Calculated properties

Formula, Space group, System, Method, Remark, Result, observed
LiAlO2, Pna21, on the lattice of LiGaO2, PBEsol, -, average distance from each atom to its closest neighbor 1.844 Å; mean distance d_avg of the 4 nearest atoms from the Al site 1.788 Å, -
monoclinic YTaO4, P21, "biaxial ε∥ = -2%, (001) plane", PBEsol, -, unit cell dimension a 5.032 Å; unit cell dimension b 5.076 Å; unit-cell edge length c 5.431 Å; density 8.046 g cm⁻³; average distance from each atom to its closest neighbor 2.028 Å; shortest Ta–neighbor distance in the first coordination shell 1.949 Å, unstrained YTaO4 (phase not stated): density = 7.5 g/cm³ (Nb-activated phosphor)
layered Li2MnO3, C2/m, -, LDA, doubtful, conduction-band effective mass 3.35 m0, -
rhombohedral Nb2CSi, R-3m, -, SevenNet-0 (machine-learned potential), -, polycrystalline shear modulus in the Voigt-Reuss-Hill approximation 61.68 GPa; VRH-averaged elastic modulus E 167.6 GPa; elastic stiffness coefficient c11 261.4 GPa; elastic stiffness coefficient c12 139.4 GPa; elastic stiffness coefficient c13 174.8 GPa; elastic stiffness coefficient c33 289.6 GPa, -